HSE06 gives the H interstitial at the SiO2/Si0.75Ge0.25(110) interface (Si0.75Ge0.25 strained to Si) (5.2 Å into the amorphous SiO2 from interface 2, bonded to 1 O at charge +1, bonded to 1 Si at charge -1) (remark: one site in one model; shallow levels aren't counted; its depth differs with its charge) a stable charge state for EF from EV to EC in Si0.75Ge0.25 of 1 e.
HISS gives a Si dangling bond (backed by two Ge and one Si) with added H near the interface of HfO2/SiO2 on Si0.75Ge0.25(001) strained to Si (0.6 Å into the Si0.75Ge0.25 from interface 4, the lower (001) face of Si0.75Ge0.25 against SiO2) (remark: one site in one model; shallow levels aren't counted; a lower structure may be missing) a stable charge state for EF from EV to EC in Si0.75Ge0.25 of 0.00 e.